Simulation summary

When the point defect Sb_Ga in wurtzite gallium(III) nitride (charge +1, spin 1/2, about C3v symmetry, nucleus: Ga with 4 N at 1.93 to 1.96 Å, 1.96 Å from the atom with the most spin, mean of 3 alike) is calculated with DD-PBE0 on HSE06 geometries (remark: the isotropic part lacks core polarization), the gallium-69 contact hyperfine constant is -12.0 MHz and the dipolar hyperfine coupling T(⁶⁹Ga) (A∥ = A_iso + 2T) is 1.24 MHz.